InGaZnO4 in the amorphous phase, O atom (bonded to 3 Ga; 2.80 Å from the defect) at an O vacancy holding one H (charge +1; as H on metal; the missing O was bonded to 2 In, 1 Ga and 1 Zn; nearest metals Ga at 1.7 Å, In at 2.4 Å, Zn at 2.6 Å, In at 2.8 Å and Zn at 3.2 Å); LAK on r2SCAN geometries (remark: such values missed their lab check; a learned potential made the glass); ¹⁷O QCC (C_Q) 4.80 MHz